Computed values

Formula, Symmetry, Theory, Result
Sc5Rh4Zn, P4/mmm, r2SCAN meta-GGA, absorption of a small sphere in water (400 to 700 nm) 23 μm²/μm³; absorption of a small sphere in water (700 to 1350 nm) 5.7 μm²/μm³
rhombohedral Y-Zr-Zn compound YZrZn17, R3m, r2SCAN meta-GGA, absorption of a small sphere in water (400 to 700 nm) 8.6 μm²/μm³; absorption of a small sphere in water (700 to 1350 nm) 4.4 μm²/μm³
Cr4O3F9, P1, r2SCAN+U, hole mass (at 27° from [01−1]) 3.0 m_e; hole mass (at 29° from the normal to the bc plane) 24 m_e; hole mass (at 7° from [111]) 34 m_e
Ni8Ga2Sb, C2/m, r2SCAN meta-GGA, mean Bader basin volume (Ni) 11.3 Å³; mean Bader basin volume (Ga) 11.4 Å³; mean Bader basin volume (Sb) 16.2 Å³